First-principles data

We ran DFT (r2SCAN) on Zr2Pt9Cu (space group P4/mmm) and found that its bulk modulus is 238 GPa.

When C₂H₉N₄NaO₃S (space group P1̄, #2) is calculated with r2SCAN+rVV10, the field gradient Vzz (Na) is 0.66 ×10²¹ V/m², the field gradient's asymmetry (Na) is 0.77, the quadrupole coupling size (Na) is 1.65 MHz, the highest NQR line (Na) is 0.902 MHz, the field gradient Vzz (S) is 23.1 ×10²¹ V/m² and the field gradient's asymmetry (S) is 0.34.

When In5Sn3 (space group P4/mmm) is calculated with DFT (r2SCAN), the energy of formation is 0.09 eV per atom.

When lithium phosphide (Li₄P₃) (space group Pnma, #62) is calculated with DFT (r2SCAN), the wavelength (dip in reflectance) is 550 nm and the reflectance (dip in reflectance) is 20 %.

We ran DFT (r2SCAN) on zirconium palladium antimonide (Zr₅PdSb₃) (space group P6₃/mcm, #193) and found that its mean Bader basin volume (Zr) is 16.2 Å³, its mean Bader basin volume (Pd) is 21.6 Å³ and its mean Bader basin volume (Sb) is 29.3 Å³.

We ran hybrid DFT (HSE06) on strontium iridium oxide (Sr₂Ir₂O₇) (space group Fd3̄m, #227) and found that its sizes of the largest moments within atomic spheres (Ir) is 0.82 μB and its sizes of the largest moments within atomic spheres (O) is 0.26 μB.

We ran DFT (r2SCAN) on magnesium plutonium sulfide (MgPuS₂) (space group P3̄m1, #164) and found that its magnetisation is 0.29 T.

We ran r2SCAN+rVV10 on sodium tin telluride (Na₂Sn₃Te₆) (space group C2/m, #12) and found that its volume is 32.0 Å³ per atom.

We ran r2SCAN+rVV10 on lanthanum yttrium antimonide (LaYSb) (space group P4/nmm, #129) and found that its states at the Fermi level per eV per atom of its element (La 5d) is 0.96, its states at the Fermi level per eV per atom of its element (La 4f) is 0.073, its states at the Fermi level per eV per atom of its element (Y 4d) is 0.91, its states at the Fermi level per eV per atom of its element (Sb 5s) is 0.008 and its states at the Fermi level per eV per atom of its element (Sb 5p) is 0.098.

When C₂₄H₂₄MnN₆O₄ (space group P1̄, #2) is calculated with r2SCAN+rVV10, the mean spins with what they induce (Mn) is 5 μB.

We ran DFT (r2SCAN) on the La-Co-Cu compound La₄CoCu₃ (space group Pmm2, #25) and found that its resistivity times mean free path along worst axis is 27.6 ×10⁻¹⁶ Ω m² and its spin polarisation of current is -4 %.

We ran DFT (r2SCAN) on bismuth rhodium sulfide (BiRhS) (space group P2₁3, #198) and found that its bulk modulus is 119 GPa.